Simulation summary

Interstitial O in Bi2W2O9 [Pbcn] (in the growth that favours it most) was studied in r2SCAN with HSE06 band edges (remark: further charges may be stable), where its formation energy with Fermi level at valence band top (charge -2) equals 6.93 eV.

Within r2SCAN meta-GGA, the (11-20) surface of CuHPO4 [R-3] (ending in O over PO, O and H) is found to have a filled surface states above valence top of 0.61 eV, an empty surface states below conduction bottom of 0.31 eV and a tensile surface stress averaged over directions of 0.2 N/m.

a (1 0 1)-oriented tetragonal In₅RhLa surface [#123] (outermost layer In, subsurface In and RhIn) was studied in r2SCAN meta-GGA, where its work function equals 4.12 eV.

A vacant copper site in orthorhombic MgCu₂SiSe₂S₂ [#42] (at the defect's most favorable μ limit) was studied in r2SCAN with HSE06 band edges, where its formation energy with Fermi level at valence band top (charge 0) equals 1.14 eV and its formation energy with Fermi level at valence band top (charge -1) equals 1.28 eV.

Within HSE06 hybrid DFT, a vacant nitrogen site in CuAu-ordered Ga₀.₅Al₀.₅N [#115] is found to have a transition level above valence band (0/-1) of 4.01 eV and a transition level below conduction band (0/-1) of 0.16 eV.

Within r2SCAN meta-GGA, a (0001)-oriented rhombohedral CaSr₈Ba₄ surface [#166] (outermost layer half a layer of Ca, subsurface Sr) is found to have a work function of 2.65 eV.

Within r2SCAN meta-GGA, a (1 1 0)-oriented tetragonal NbTi₄C₄ surface [#87] (outermost layer half a layer of Nb, subsurface TiC) is found to have a work function of 3.10 eV.

A lithium atom occupying a zinc lattice site in rhombohedral ordered Cd₀.₈Zn₀.₂Se [#160] (at the defect's most favorable μ limit) was studied in r2SCAN+rVV10 with HSE06 band edges (remark: further charges may be stable), where its formation energy with Fermi level at valence band top (charge +1) equals 0.95 eV, its formation energy with Fermi level at valence band top (charge 0) equals 0.71 eV and its formation energy with Fermi level at valence band top (charge -1) equals 0.82 eV.